DFT results

Compound; Space group; Case; Theory; Remark; Substitutional energy [eV]
triiron aluminide; Fm-3m; Mo_Al, substitution level 1/8; DFT-PBEsol; doubtful; 0.74
Ta3Mn; Pm-3n; W substituting for Ta, 1 in 24; PET-OMAD-S (machine-learned potential); -; 0.05
Pd3Au8; C2/m; Cd_Au (site 3 of 4), substitution level 1/24; MACE-MPA-0 (machine-learned potential); -; -0.70
MoAl5; P6_322; Ir_Al (site 2 of 3), substitution level 1/40; SevenNet-0 (machine-learned potential); -; -1.74
stannite-type Cu2CdGeTe4; -; Sn_Cd, substitution level 1/5; DFT-HSE06; doubtful; 1.38
Bi3InS6; Cm; Sb_Bi (site 3 of 3), substitution level 1/9; rev-vdW-DF2; doubtful: it includes the strain energy of another functional's geometry; 0.28
NbMo3S7Se; Pm; Bi_Mo (next to 6 S), substitution level 1/6; PET-OMat-S (machine-learned potential); doubtful: it includes the strain energy of another functional's geometry; 5.36
YScAgZn; F-43m; Mg substituting for Zn, 1 in 8; DFT-PBEsol; -; 0.68
B3As2Sb; I-4m2; Sn_As, substitution level 1/10; DFT-r2SCAN; -; 1.72
Pb7Se2Te5; P-1; Bi substituting for Pb (site 1 of 4), 1 in 14; r²SCAN+SOC; doubtful: it includes the strain energy of another functional's geometry; 0.79
BiSb2Te3; P-3m1; P_Te (next to 3 Sb), substitution level 1/18; vdW-DF3-opt1; doubtful; 0.91
TiMnCu4In2; P4/mmm; Zr_Ti, substitution level 1/4; MACE-MPA-0 (machine-learned potential); -; -0.29
rutile-type iridium dioxide; -; Re_Ir, substitution level 1/8; DFT-HSE06; doubtful: it includes the strain energy of another functional's geometry; -2.86
IrCuAl2; Cmme; Cd_Al (12-fold site), substitution level 1/24; DFT (LDA); doubtful: it includes the strain energy of another functional's geometry; 1.50
B3P2Sb; P3m1; Si substituting for P (site 4 of 4), 1 in 16; vdW-DF2; doubtful: it includes the strain energy of another functional's geometry; 0.58
La3MnAlS7; P6_3; Zn_Mn, substitution level 1/4; DFT-r2SCAN; not the ground state; 0.73
Hf2O; Pnnm; N_O, substitution level 1/8; DFT (LDA); doubtful: it includes the strain energy of another functional's geometry; 1.33
ikunolite (Bi4S3); -; P_S (6-fold site), substitution level 1/12; SevenNet-0 (machine-learned potential); doubtful: it includes the strain energy of another functional's geometry; 0.97
Nb2W2Se5Te3; P1; P_Te (site 3 of 3), substitution level 1/6; rev-vdW-DF2; -; 0.37
y-YDS; -; Ta_Y, substitution level 1/8; optB88-vdW; doubtful: it includes the strain energy of another functional's geometry; 6.44
Hf4CN; I4_1md; O_N, substitution level 1/6; DFT-PBEsol; -; -1.45
AlB3P4; R3m; S_P (site 3 of 4), substitution level 1/16; r²SCAN+D3(BJ); doubtful: it includes the strain energy of another functional's geometry; -0.56
β1-Cu3Al; Fm-3m; substitutional vanadium impurity at the copper site (next to 4 Al and 4 Cu), substitution level 1/24; DFT-r2SCAN; -; 0.75
Rb2CrH5; P4/mmm; Co_Cr, substitution level 1/4; vdW-DF2; not the ground state; 0.13
La2Ir5B4; Fmmm; Ag_Ir (site 2 of 3), substitution level 1/15; optB88-vdW; doubtful: it includes the strain energy of another functional's geometry; 2.62
YRu4Sn6; I-42m; Si_Sn (site 1 of 2), substitution level 1/18; DFT-HSE06; -; -0.23
ZrIrCo4; F-43m; Rh_Co, substitution level 1/16; optB88-vdW; doubtful: it includes the strain energy of another functional's geometry; 0.19
GeSi2C3; Cm; Sb substituting for Si (3-fold site), 1 in 12; DFT (LDA); doubtful: it includes the strain energy of another functional's geometry; 3.30
CsSnTe2S; P-1; Sb_S, substitution level 1/6; DFT-HSE06; doubtful: it includes the strain energy of another functional's geometry; 2.09
Al3B5P5As3; P3m1; Se_P (site 1 of 5), substitution level 1/15; DFT (LDA); doubtful: it includes the strain energy of another functional's geometry; 1.32
NbNi2Al5; C2/m; Fe_Ni, substitution level 1/8; DFT-r2SCAN; doubtful; 0.93
Cd3Hg2Se4Te; P1; Ag_Hg (next to 2 Se and 2 Te), substitution level 1/6; SevenNet-l3i5 (machine-learned potential); -; 0.33